{"formula": "wurtzite GaAs", "sg": "P63mc", "case": "(21-30) surface", "xc": "DFT (r2SCAN)", "remark": "on (21−30), next to As and Ga", "r2SCAN activation energy for H₂ dissociation from the gas phase [eV]": 0.82, "E_TS for H₂ dissociation in r2SCAN [eV]": 0.82, "DFT-r2SCAN energy of side-by-side H₂ dissociation products [eV]": -0.22}